Computed values

[HSE] As1 Ga5 N4 (Imm2): heat of formation = -0.33 eV/atom
[MS-B86bl] N3 Ru1 Ti1 W1 (P-6): heat of formation = -0.31 eV/atom